Calculated properties

crystal; space group; system; method; remark; result
MoO2(N(CH3)2)F + SiH3F channel of the bimolecular gas-phase MoO2F2 + SiH3N(CH3)2 reaction; -; -; ωB97X-D3(BJ); -; "singlet TS entropy relative to isolated reactants (T = 298 K, p = 1 bar) -199.4 J/(mol K); ZPE contribution to ΔH‡ relative to the separated reactants on the singlet surface 8.5 kJ mol⁻¹"
Si(nPr)Cl3 adsorbed on TiN(111), with a full layer of NH in the places of the next N; -; coverage 1.08 per nm², intact; r²SCAN+rVV10; an idealized termination; "Bader charge on the adsorbate (net, positive for electron loss) -0.01 e; adsorbate-induced work-function shift, Δφ 0.31 eV"
vacant O site near the boundary between non-crystalline Al2O3 and non-crystalline SiO2; -; 1.7 Å into the amorphous SiO2 from interface 1, at a site bonded to 2 Si; HSE; "one site in one model; a metastable level; not converged with the cell's size; this method missed its lab check"; "E(+2/+1) − EV, with EV of amorphous Al2O3 3.09 eV; (+2/+1) charge transition level below the CBM of amorphous Al2O3 2.35 eV; E(+2/+1) − EV, with EV of amorphous SiO2 3.61 eV; (+2/+1) charge transition level below the CBM of amorphous SiO2 3.87 eV"
polar orthorhombic ZrO2 (space group 29) with cation-site Be at 3.12% and compensating O vacancies on 1.56% of the O sublattice; -; (111) film at +2% biaxial strain, one quasi-random Zr31BeO63 cell; r²SCAN+rVV10; -; "volume per cation 34.64 Å^3; average anion off-centering along the polar direction, relative to the fluorite sites 0.221 Å; mean biaxial stress (tension positive) 4.6 GPa"
wurtzite Al0.67Sc0.33N containing 16.7 at.% boron relative to total cations; -; (0001) film at +2% biaxial strain, one quasi-random Al24Sc16B8N48 cell, lowest unconstrained path found for polarization reversal in 48 formula units; HSE06 on r²SCAN+rVV10 geometries; -; calculated band gap (at the transition state) 3.2 eV
amorphous InGaZnO4 with 6.9 OH per nm²; -; "surface Ga atom (bonded to 4 O, and to N of the adsorbate; 1.0 Å below the adsorbate-free surface's top heavy atom) beside the adsorbed product of the step O-H* + Hf(NMe2)4 → O-Hf(NMe2)3* + HNMe2, coverage 0.86 per nm²"; r²SCAN on r²SCAN+rVV10 geometries; "one small patch, and a learned potential made the glass; the surface is metastable, as it has a lower form; the product may have lower forms"; "Q_Bader of Ga (ground state) 1.87 e; Ga Bader charge (core-hole state, incl. hole charge) 2.23 e"
a-InGaO (In:Ga = 3:1); -; "O atom (bonded to 4 In; 2.76 Å from the defect) at an O vacancy (charge +2; the missing O was bonded to 3 In; nearest metals In at 2.2 Å, In at 2.3 Å, In at 2.3 Å, In at 3.6 Å and In at 3.6 Å)"; HSE06 on r²SCAN geometries; "such values missed their lab check; a learned potential made the glass"; ¹⁷O quadrupole coupling constant (C_Q) 3.84 MHz
Al(N(CH3)2)(acac)* → Al(acac)* + N(CH3)2* on the Al/Ir-terminated IrAl(110) surface; -; acac: acetylacetonate; r²SCAN+rVV10//rev-vdW-DF2; this method puts whole depositions too far uphill; ΔE_rxn (species adsorbed separately) 0.43 eV
threefold-coordinated Si atom with one dangling bond and three C neighbours, near the interface between Al2O3 and 4H-SiC(0001); -; 0.9 Å into the 4H-SiC from interface 1, the Si face, (0001), of 4H-SiC against Al2O3, total charge +1, reaction: among the atoms of Si-H + H in a bond of the channel, a step that breaks C-H, Si-H and Al-O and forms O-H; HSE06 + transition-state theory with a kT/h prefactor; "one path at one site in one model; a more direct path may be much lower; an end point may not be fully relaxed; more than one step, with one saddle converged; the path dips below its end; not checked against measurements"; "log10 of the backward rate constant in s⁻¹, including ZPE correction, at 125 °C -6.7; log10 of the backward rate constant in s⁻¹, including ZPE correction, at 400 °C 1.6"
the aqueous cleavage of the Ga-O bond of Ga(OH)2(H2O)-OSi(OH)3 (a cluster model of a silicate of Ga) by HCl; -; 3 further explicit waters, etchant at 1 mol/L, its parts already together, a path on which the metal first binds the new group; ωB97M-V/SMD//B3LYP-D4; "this method missed its lab check; includes the metal's uptake of water; the metal may hold too few waters; forms with a further bridge, which can be much lower, were left out"; Eel(product complex) − Eel(separated reactants) -110.5 kJ mol⁻¹
gas-phase electron-impact dissociative ionization PdBr2 + e⁻ → Br⁺ + PdBr + 2e⁻; -; -; B2GP-PLYP-D3(BJ)//ωB97X-D3(BJ); not checked against measurements; reaction threshold energy from thermochemistry at 0 K 13.64 eV
hydroxylated m-ZrO2(-111), bridging OH coverage 4.5 nm⁻²; -; reaction O-H* + HfCp(OMe)3 → O-Hf(OMe)3* + CpH (HfCp(OMe)3 = (cyclopentadienyl)trimethoxohafnium), 1.33 nm² cell, gas at 10 Pa; transition-state theory on ωB97M-V//r²SCAN+rVV10; r2SCAN+rVV10 missed its lab check on sticking probabilities; "lg(k_rev/s⁻¹), T = 250 °C 4.3; log10 of the reactive sticking coefficient at 250 °C 0.0"
4H-SiC(11-20) with H on all other sites; -; "reaction NH2* → NH* + H* (decomposition of an adsorbed fragment; the group's H moves to a surface C atom that is bonded to its site) at two bonded surface atoms (Si-NH2 and bare C), 1.07 nm² cell"; ωB97M-V//r²SCAN+rVV10 with a CCSD(T) cluster correction; not checked against measurements; energy of the products relative to the reactants 0.38 eV
diamond cubic Si; Fd-3m; H_i-H_i, charge 0, nearly D2d symmetry, local vibrational mode: the 4th highest of 4, mainly a rattling of the whole H2 molecule; r²SCAN; -; ω_harm 662 cm-1
(001)-oriented polar orthorhombic ZrO2 (space group Pca2_1) between short-circuited (111)-oriented palladium electrodes; -; 8 cation planes thick, fcc Pd strained to fit the film, abrupt single-domain model, polarization counted from cubic fluorite, at the interface that the polarization points away from; r²SCAN+rVV10; "not checked against measurements; the electrode is strained by up to 5.9%"; "areal density of contacts between oxygen in the film and palladium in the electrode 15.0 per nm²; shortest O(film)–Pd(electrode) distance 2.12 Å; average length of interfacial contacts between O atoms of the film and Pd atoms of the electrode 2.15 Å; areal density of contacts between zirconium in the film and palladium in the electrode 18.8 per nm²; shortest Zr(film)–Pd(electrode) distance 2.95 Å; average length of interfacial contacts between Zr atoms of the film and Pd atoms of the electrode 3.31 Å"
bare Cu(100); -; ordered monolayer of the thiol C4H10S (R-SH → RS* + ½ H2, R = butyl); rev-vdW-DF2; "this kind of calculation missed its lab check; without the metal adatoms that real thiolates bind"; optimal packing density among 3.94, 4.51 and 5.26 (lowest energy per molecule) 3.94 molecules/nm²
non-crystalline Si3N4 with 4.3 surface NH2 and 4.3 surface NH per square nanometer; -; reaction N-H* + SiMe2(NMe2)2 → N-SiMe2(NMe2)* + HNMe2 (SiMe2(NMe2)2 = bis(dimethylamino)dimethylsilane), 1.16 nm² cell, gas at 10 Pa; transition-state theory on r²SCAN+rVV10; "this method missed its lab check on sticking probabilities; its edge-sharing tetrahedra may be unusually reactive; one patch of a glass that a learned potential made; the slab has a lower form"; "common logarithm of the net per-site reaction rate in s⁻¹ at 150 °C, competition from other reactions ignored -11.9; common logarithm of the net per-site reaction rate in s⁻¹ at 250 °C, competition from other reactions ignored -10.2; common logarithm of the net per-site reaction rate in s⁻¹ at 350 °C, competition from other reactions ignored -9.0; common logarithm of the net per-site reaction rate in s⁻¹ at 450 °C, competition from other reactions ignored -8.1"
dissociation step *CNH2 → *NH2 + *C on the (111) facet of Ni; -; -; harmonic transition-state theory on optB88-vdW//rev-vdW-DF2; the same calculation in rev-vdW-DF2 missed its lab check on barriers; "log10(kf/s⁻¹) at 200 °C -6.9; log10(kf/s⁻¹) at 300 °C -3.6; log10(kf/s⁻¹) at 400 °C -1.2; base-10 logarithm of the per-site reverse rate constant in s⁻¹ at 300 °C and unit coverages 3.0"
the aqueous cleavage of the Zr-O bond of Zr(OH)3-OZr(OH)3 (a cluster model of ZrO2) by water (helped by NH3); -; 3 further explicit waters, etchant at 1 mol/L, hydrolysis; B3LYP-D4/C-PCM; "this method missed its lab check; rough, as its top isn't a saddle; the metal has fewer neighbors than in many solids, so may react far more easily than its film; the metal may hold too few waters; ωB97M-V's barriers on metals are below measured ones; forms with a further bridge, which can be much lower, were left out"; G(top) − G(bottom) at 25 °C for the two points that set the ωB97M-V barrier 40.2 kJ mol⁻¹
non-crystalline In–Ga–Zn oxide with [In]:[Ga]:[Zn] = 4:2:3; -; "O atom (bonded to 1 In, 1 Ga and 1 Zn; 3.73 Å from the defect) at an O vacancy (charge 0; the missing O was bonded to 2 In and 2 Zn; nearest metals In at 2.1 Å, Zn at 2.1 Å, Zn at 2.6 Å, In at 3.2 Å and In at 3.5 Å)"; LAK on r²SCAN geometries; "such values missed their lab check; a learned potential made the glass; it may ionize in a larger cell; includes a lasting rearrangement of the glass"; ¹⁷O quadrupole coupling constant (C_Q) 4.30 MHz
adsorbed Mo(CO)6 on Mo(110) with preadsorbed NH at 4.6 per nm²; -; 1.75 nm² cell; rev-vdW-DF2; this method missed its lab check on clean surfaces; "binding energy to the surface (negative if bound) -4.55 eV; weakening of adsorption relative to the clean surface (positive if weaker) 0.14 eV"
amorphous SiO2 with 4.1 OH per nm²; -; reaction OH* + APTES → C9H22NO3Si* + H2O (APTES = (3-aminopropyl)triethoxysilane), 1.45 nm² cell; rev-vdW-DF2//r²SCAN+rVV10; "r2SCAN+rVV10 missed its lab check on barriers; a lower path may exist; one patch of a glass that a learned potential made; the slab has a lower form"; "reaction barrier from the adsorbed state 1.64 eV; energy of the transition state with respect to the separated reactants -0.03 eV"
one Ar atom on free-standing graphene with a ten-atom hole (two fused rings) whose 8 rim atoms each carry one H; -; -; transition-state theory on HSE06-D3(BJ) on r²SCAN+rVV10 geometries; "not checked against measurements; rough, by a factor of ten or more; no tunnelling"; "log10(rate/s⁻¹) for single-pore barrier crossing from the gas (p = 1 bar, T = 25 °C) -0.5; log10(rate/s⁻¹) for single-pore barrier crossing from the gas (p = 1 bar, T = 400 °C) 3.4"
monoclinic HfO2; P21/c; point defect As_O, on the O site with 4 Hf neighbours at a mean 2.20 Å, net spin 0 μB at charge +3 and 1 μB at charge +2, in a metastable form at charge +2; HISS; "it has rearranged away from the named sites; one charge is never the lowest (negative U)"; "configuration coordinate displacement ΔQ for the +3/+2 transition 4.35 amu^½ Å; maximum atomic displacement between charge states +3 and +2 0.38 Å"
fcc Rh; -; vacancy-mediated Mg diffusion on the Rh sublattice, path: the lowest for long-range travel; GGA-PBEsol; this method missed its lab check; "volume of migration, defined as +∂Em/∂p 2.7 Å^3; minimum ∂Em/∂ε_biax over orientations, (111) plane, tensile strain positive -87 meV/%; highest slope of migration energy vs. tensile biaxial strain in the (111) plane among hop orientations -59 meV/%; minimum strain derivative of the migration barrier over orientations, uniaxial stress along [100] (tensile strain positive) -139 meV/%; highest change in migration barrier per unit tensile strain over all orientations, uniaxial stress along [100] 59 meV/%"
zinc-blende AlAs; F-43m; F on As's site, charge +2, F relaxed off the site, no free-carrier scattering, 1e20 defects/cm³; HSE06 (partly with r²SCAN force constants) + T-matrix and Boltzmann transport; "the same calculation in r2SCAN missed its lab check on dopants that give free carriers; the defect's scattering is probably a little low"; "lattice thermal conductivity at room temperature with a boundary scattering length of 20 nm 5.72 W m-1 K-1; lattice thermal conductivity at room temperature with a boundary scattering length of 100 nm 10.2 W m-1 K-1; lattice thermal conductivity at room temperature with a boundary scattering length of 1000 nm 16.6 W m-1 K-1"
Al self-diffusion along the Σ11 (113)[1-10] symmetric tilt grain boundary in fcc Al; -; -; GGA-PBEsol; "the same calculation in r2SCAN missed its lab check; may depend on the cell's width"; minimum activation energy over directions, referenced to bulk diffusion -0.51 eV
indium-doped germanium (Fd-3m) with a substitutional dopant concentration of 6.8×10²⁰ cm⁻³ (1.56 at.%); -; periodic array of neutral dopants, at the undoped r2SCAN lattice, no spin-orbit coupling, conduction band edge taken at L; LAK on r²SCAN geometries; the same calculation in HSE06 missed its lab check; "Burstein–Moss shift of the undoped host at the same hole concentration in the rigid-band approximation 0.589 eV; optical effective mass m*_opt (undoped host, rigid bands, same hole concentration) 0.296 m₀; unscreened free-carrier plasma energy from rigid emptying of the undoped host's valence bands to the same hole concentration 1.78 eV"
the gas-phase ligand exchange Rh(Me-amd)(CO)2 + BH3 → RhH(CO)2 + BH2N(C(CH3)(NCH3))(CH3); -; Me-amd: N,N'-dimethylacetamidinate; r²SCAN-D4//ωB97X-D3(BJ); not checked against measurements; H(TS) − ΣH(isolated starting reactants) at 298 K for step 2 of 2 on the singlet path -114.4 kJ mol⁻¹
otherwise Cl-passivated Ge(001)-2×1 surface; -; reaction SiH3CH3(g) → SiH2CH3* + H* (dissociative adsorption) at the two atoms of one dimer (bare Ge and bare Ge), 2.56 nm² cell; RPBE//r²SCAN+rVV10; r2SCAN+rVV10 missed its lab check on barriers; "energy barrier measured from the adsorbed state 0.60 eV; ETS − E(separated reactants) 0.63 eV; backward reaction barrier 1.46 eV"
isolated system of one neutral titanium atom and one neutral niobium atom; -; lowest electronic state found, relative to the separate atoms; scalar-relativistic PBE0; not checked against measurements; "two-body interaction energy at 0.25 Å separation 9406.6 eV; two-body interaction energy at 0.3 Å separation 6244.5 eV; two-body interaction energy at 0.35 Å separation 4230.7 eV; two-body interaction energy at 0.4 Å separation 2921.6 eV; two-body interaction energy at 0.45 Å separation 2094.3 eV; two-body interaction energy at 0.5 Å separation 1541.1 eV"
SiO2 on the Si3N4 substrate in model 2; -; "N atom (bonded to 3 Si at 1.72 to 1.93 Å; 1.9 Å from the defect's centre; 1.3 Å into the amorphous Si3N4 from the interface) at a Si dangling bond (backed by three N) (charge -1; 2.3 Å into the amorphous Si3N4 from the interface) in a stack"; PBEsol ΔSCF on HSE06 geometries; "atoms' shifts narrowly missed their lab check; one small model of the interface"; "XPS binding-energy shift of N 1s from the same atom's defect-free value -1.39 eV; initial-state component of the N 1s CLS vs. the same atom in the defect-free cell -1.21 eV; N 1s chemical shift due to final-state effects, relative to the same atom in the defect-free system -0.18 eV"